| Compound | Symmetry | Case | Functional | Result | observed |
|---|---|---|---|---|---|
| O5 Sr2 Y2 | P4/mmm | on the lattice of Sr2Sc2O5 | HSE06+BSE | R(589 nm) 12.17 %; refractive index at 589 nm 2.071 | - |
| RuNiCu5Al | Pmm2 | - | DFT (r2SCAN) | R(589 nm) 61.12 %; refractive index at 589 nm 3.214; k at 589 nm 3.913; refractive index at 193 nm 1.444; k at 193 nm 1.967 | - |
| Ru1 Zr3 | Pm-3n | - | DFT (PBEsol) | R(589 nm) 67.53 %; refractive index at 193 nm 1.314; k at 193 nm 2.514 | - |
| C1 Cu1 N1 Se1 | P6_3mc | on the lattice of CuCNS | HSE06+BSE | R(589 nm) 19.09 %; refractive index at 589 nm 2.551 | - |
| AuAlSnSe4 | C2 | C2 order | DFT (PBEsol) | R(589 nm) 32.80 %; refractive index at 589 nm 3.489; k at 589 nm 0.786; refractive index at 193 nm 1.898; k at 193 nm 2.013; E_onset (α = 10 μm⁻¹) 1.047 eV | - |
| Cr | Im-3m | - | TPSS | R(589 nm) 65.11 %; refractive index at 589 nm 4.760; k at 589 nm 4.626; refractive index at 193 nm 0.720; k at 193 nm 2.029 | refractive index 3.19 (at 633 nm) |
| Ni2In | Cmcm | - | DFT (PBEsol) | R(589 nm) 54.12 %; refractive index at 589 nm 1.887; k at 589 nm 2.849; refractive index at 193 nm 1.284; k at 193 nm 2.267 | - |
| B1 O4 W1 | I-4 | - | DFT (r2SCAN) | R(589 nm) 7.586 %; refractive index at 589 nm 1.753; k at 589 nm 0.094; refractive index at 193 nm 1.656; k at 193 nm 0.932 | - |
| Se5 Sn4 Zn1 | I4 | - | DFT (PBEsol) | R(589 nm) 60.76 %; refractive index at 589 nm 4.882; k at 589 nm 3.895; refractive index at 193 nm 1.319; k at 193 nm 2.014 | - |
| Mo1 Nb3 Ru2 | P4/mmm | - | MS0 | R(589 nm) 63.29 %; refractive index at 589 nm 4.397; k at 589 nm 4.333; refractive index at 193 nm 0.980; k at 193 nm 3.158 | - |
| CaO4 | P2/m | - | r2SCAN+D3(BJ) | R(589 nm) 31.47 %; refractive index at 589 nm 0.332; k at 589 nm 0.404; refractive index at 193 nm 1.988; k at 193 nm 0.259 | - |
| ordered Sn0.5Ge0.5Se2 | C2/m | on the lattice of SnPtSe4 | r2SCAN+rVV10 | R(589 nm) 32.30 %; refractive index at 589 nm 3.525; k at 589 nm 0.591; refractive index at 193 nm 1.435; k at 193 nm 2.794 | - |
| PdPt3Si8 | Pm-3m | - | DFT (r2SCAN) | R(589 nm) 35.05 %; k at 589 nm 1.224; k at 193 nm 1.864 | - |
| Al1 Ga4 In1 N6 | Pmm2 | - | HSEsol | R(589 nm) 16.19 %; refractive index at 589 nm 2.347; k at 589 nm 0.000; refractive index at 193 nm 2.729; k at 193 nm 0.568 | - |
| Ga4NP3 | P3m1 | +2% uniaxial strain along [1-100], other dimensions held | EV93 | R(589 nm) 28.14 %; refractive index at 589 nm 3.243; k at 589 nm 0.225; refractive index at 193 nm 1.754; k at 193 nm 2.771 | - |
| As2 Ga7 N3 Sb2 | P1 | - | DFT (PBEsol) | R(589 nm) 41.28 %; refractive index at 589 nm 3.971; k at 589 nm 1.530; refractive index at 193 nm 1.467; k at 193 nm 2.323 | - |